- CaIrIn3Ga (space group Pmma, orthorhombic): r2SCAN colour CIELAB (L*) 82, colour CIELAB (a*) 0.00, colour CIELAB (b*) 1, colour CIELAB (C*) 1
- YHfAs2 (space group R-3m): r2SCAN shear modulus 67.5 GPa, Young's modulus 167 GPa, Poisson ratio 0.24, density 7.92 g/cm³, hydrostatic bulk modulus 106 GPa, universal anisotropy index 0.92
- YIn2Ga (space group P4/mmm, tetragonal): r2SCAN shear modulus 30.7 GPa, Young's modulus 79.6 GPa, Poisson ratio 0.29, density 7.06 g/cm³, hydrostatic bulk modulus 64.2 GPa, universal anisotropy index 0.06
- Tl5In2GaSe8 (space group P-42m, tetragonal): r2SCAN+rVV10 volume 27.5 Å³/atom